Computed values

DFT-r2SCAN gives BaPd2Si [R-3m] an electrons per atom (filled shells, Ba 5p) of 6.0, a band centre from the Fermi level (filled shells, Ba 5p) of -13.85 eV, an electrons per atom (filled shells, Pd 4d) of 9.4, a band centre from the Fermi level (filled shells, Pd 4d) of -3.39 eV, an electrons per atom (filled shells, Si 3p) of 3.1 and a band centre from the Fermi level (filled shells, Si 3p) of -3.16 eV.
r²SCAN shifted to the HSE06 gap predicts that MgCdS2 [Pna21] has an onset of direct absorption at 1 per μm of 3.34 eV, a computed onset above band gap of 0.02 eV, an onset of direct absorption at 10 per μm of 4.32 eV, a direct absorption at 589 nm of 0.00 per μm and an efficiency of an ideal solar cell 0.5 μm thick by direct absorption of 2.0 %.